PBEsol + transition-state theory with r²SCAN vibrations run on Al6Re in Cmcm, no. 63, 0.2 at.% Al-rich (remark: the same calculation in r2SCAN missed its lab check on diffusion in compounds; a lower path may exist; may not be converged with the cell's size) finished: Arrhenius activation energy of the a-axis mass-transport diffusion coefficient of complete formula units (not a tracer coefficient) at 300 °C = 4.19 eV, log10[D_f.u. (cm² s⁻¹)] for net mass transport, not tracer diffusion, at 100 °C, ∥ a = -57.9, log10[D_f.u. (cm² s⁻¹)] for net mass transport, not tracer diffusion, at 300 °C, ∥ a = -38.2, log10[D_f.u. (cm² s⁻¹)] for net mass transport, not tracer diffusion, at 400 °C, ∥ a = -32.7